First-principles data

Formula & System & Method & Shortest N-Ir bond length between adsorbate and surface [Å] & Largest change in d(N–H) from the free to the adsorbed molecule [Å] \\
\hline
NH2 adsorbed on the bare (111) facet of Ir & 0.98 intact molecules per nm² & r²SCAN+rVV10 & 2.08 & -0.011 \\